Calculated properties

[r2SCAN with the gap of HSE06, with independent particles] SnAg₃Ge₃SiP₆ in I222, orthorhombic: thin-film extinction coefficient (k) at λ = 365 nm = 2.32, 365 nm refractive index (RI) of the film = 4.18